Computed values

We ran PBEsol on r²SCAN geometries on Au impurity in TaN (space group P-62m) (rich limits set by the pure elements or spontaneous vacancies, ignoring other compounds) (remark: the same calculation in r2SCAN missed its lab check; may not be converged with the cell's size; this route is in doubt) and found that its equilibrium activation energy of diffusion by Ta vacancies, from its most stable site (Ta-rich) is 6.78 eV and its equilibrium activation energy of diffusion by Ta vacancies, from its most stable site (N-rich) is 4.09 eV.